Computed values

compound	symmetry	case	functional	remark	calculated bandgap energy [eV]
SrRhIrGe2 (strontium rhodium iridium germanide)	I-4m2	under biaxial strain of +0.5% in the (110) plane	LAK	-	0.00
BaSrCo4O8 (barium strontium cobalt oxide)	P-31m	-	BEEF-vdW	not the ground state	0.00
PuSi2 (plutonium silicide)	P6/mmm	-	WC+SOC	not the ground state	0.00
BaAl2V2O8	P-3	on the lattice of BaAl2Zr2O8	hybrid DFT (HSE06)	-	2.63
Hf4NbWSe6Te6	P1	-	hybrid DFT (HSE06)	-	0.00
SrNiPdSi	R3m	-	hybrid DFT (HSE06)	-	0.00
MnAl2TiO6 (manganese aluminum titanium oxide)	R3	under biaxial strain of -0.5% in the (0001) plane	LC-ωPBE	not the ground state	8.84
K2CdSnI6 (potassium cadmium tin iodide)	R3	under biaxial strain of +1% in the (0001) plane	r2SCANh	-	2.00
intermetallic Ti2Ru7	Fmmm	+1.5% [001] uniaxial strain, lateral dimensions fixed	hybrid DFT (HSE06)	-	0.00
Hf2S2TeSe	Imm2	at the lattice parameters of Re2S2TeSe	hybrid DFT (HSE06)	-	0.00
Cs2KMoCl6 (cesium potassium molybdenum chloride)	Fm-3m	-	hybrid DFT (HSE06)	-	3.66
Ca2YS3 (calcium yttrium sulfide)	P-3m1	-	HISS	-	0.00
MoAlO2	R-3m	at 16 GPa	DFT (PBEsol)	-	0.00
intermetallic ScPt2Ga	Cmcm	-	HSE12s	-	0.00
K2SnHfSe4	Imma	-	B1WC	-	1.11
intermetallic TaTi3V6W2	R-3m	R-3m atomic arrangement with 38% mixed pairs	hybrid DFT (HSE06)	-	0.00